First-principles data

PBEsol at r²SCAN's lattice gives a C substitutional on O complexed with a C substitutional on O in monoclinic ZrO2 (charge +1, at a 3-fold site of O, C1 symmetry) a bond length r(C–C) in the defect center of 1.301 angstrom.
RPBE at r²SCAN's lattice predicts that a C substitutional on B complexed with a C substitutional on N in cubic BN (charge 0, C3v symmetry) has a bond length r(C–C) in the defect center of 1.495 angstrom.